| Crystal | Space group | System | Theory | Remark | Result |
|---|---|---|---|---|---|
| Pt7In | Fm-3m, cubic | Hg_In, 1 out of 4 | r²SCAN+SOC | doubtful | substitution energy 1.5 eV |
| ThTlTe2Br | P2_1/m, monoclinic | (001) surface, t_film = 9.1 Å | DFT-PBEsol | - | ionization energy 5.8 eV |